Computed values

Task: estimate the HSEsol result for Cu7HgIn8Te16 in I-4.
Answer: calculated band gap 0.00 eV